Formula, Space group, Case, Theory, Remark, Isotropic ³¹P hyperfine coupling constant [MHz], Axial hyperfine parameter b of phosphorus-31 (with A∥ = a + 2b) [MHz]
zinc-blende GaP, F-43m, "Cu on Ga's site, charge -1, spin 1/2, about C1 symmetry, nucleus: P with 1 Cu at 2.30 Å and 3 Ga at 2.34 to 2.36 Å, 2.3 Å from the atom with the most spin", r2SCAN on HSE06 geometries, the isotropic part lacks core polarization, 229, 71.5
zinc-blende InP, F-43m, "vacancy of P next to interstitial H, charge +1, spin 1/2, about Cs symmetry, nucleus: P with 4 In at 2.55 to 2.60 Å, 2.6 Å from the atom with the most spin", PBEsol on HSE06 geometries, this charge is never the stable one; the isotropic part lacks core polarization; in a test radical the isotropic part was over 25% off the all-electron value, 90.3, 12.5